Calculated properties

* pirquitasite (silver zinc tin sulfide) (I-4, tetragonal), lead on the tin site (PbSn), substitution level 1/4: hybrid DFT (HSE06) calculated E_gap (HOMO-LUMO) 1.177 eV
* tetragonal tantalum phosphide (I41md, tetragonal), niobium on the tantalum site (NbTa), with 25% niobium: hybrid DFT (HSE06) calculated E_gap (HOMO-LUMO) 0.062 eV
* monoclinic Sn3Ge5Se2Te6 (Cm, monoclinic), neutral selenium on the tin site (SeSn) (site 1 of 3), supercell of 48 atoms: M06-SX calculated E_gap (HOMO-LUMO) 0.124 eV
* trigonal SrCaGe (P31m, trigonal), barium on the strontium site (BaSr), substitution level 1/9: r2SCAN+D3(BJ)-ATM calculated E_gap (HOMO-LUMO) 0.018 eV
* 4H-zinc sulfide (P63mc, hexagonal), germanium on the sulfur site (GeS) (site 1 of 2), substitution level 1/16: hybrid DFT (HSE06) calculated E_gap (HOMO-LUMO) 0.000 eV
* triclinic In7SnAs5Sb (P1, triclinic), dopants far apart: hybrid DFT (HSE06) calculated E_gap (HOMO-LUMO) 0.000 eV
* cubic TaNiGa (F-43m, cubic), neutral tantalum on the gallium site (TaGa), supercell of 24 atoms: DD-RSH-CAM calculated E_gap (HOMO-LUMO) 0.054 eV, cell spin magnetic moment 2.002 μB, maximum atom-resolved spin moment 0.559 μB
* HfBr2I2 (P-1), Te substituting for I, 1 in 12: PBE0 calculated E_gap (HOMO-LUMO) 2.123 eV, cell spin magnetic moment 1 μB, maximum atom-resolved spin moment 0.562 μB
* Na2SVO4F3 (P-1), neutral V-on-S antisite, 44-atom cell: hybrid DFT (HSE06) calculated E_gap (HOMO-LUMO) 1.223 eV, cell spin magnetic moment 7 μB, maximum atom-resolved spin moment 1.628 μB
* orthorhombic In4NPAs2 (Pmm2, orthorhombic), aluminum on the indium site (AlIn) (next to 1 N), substitution level 1/16: HSEsol calculated E_gap (HOMO-LUMO) 0.000 eV
* In2GaPAs2 (Pm), neutral P-on-As antisite (site 1 of 4), 24-atom cell: SCAN calculated E_gap (HOMO-LUMO) 0.154 eV
* orthorhombic In2AsSb (Pmc21, orthorhombic): hybrid DFT (HSE06) calculated E_gap (HOMO-LUMO) 0.120 eV
* Pb4S2SeTe (Pmm2), Sb substituting for Te, 1 in 4: DFT (r2SCAN) calculated E_gap (HOMO-LUMO) 0.000 eV
* orthorhombic ZrSnS3Se (Imm2, orthorhombic): AM05 calculated E_gap (HOMO-LUMO) 0.000 eV
* triclinic SnGe7SeTe7 (P1, triclinic), neutral germanium vacancy (VGe) (site 6 of 7), supercell of 32 atoms: DFT-PBEsol calculated E_gap (HOMO-LUMO) 0.000 eV
* triclinic Rb5Co2O4 (P-1, triclinic): DFT (LDA) calculated E_gap (HOMO-LUMO) 0.015 eV